Computed values

rhombohedral InZnScO4 (R3m) (+1.5% (11-20) biaxial strain) was studied in DFT-PBEsol, where its calculated lowest direct band-gap energy E_dir equals 1.678 eV.